{"formula": "MgZnHg2O4", "sg": "P-1, no. 2", "xc": "LDA (VWN)", "remark": "doubtful: it includes the strain energy of another functional's geometry", "excess enthalpy over a mechanical mixture of C2/c MgHgO2 and C2/c ZnHgO2 [meV atom⁻¹]": 0.766}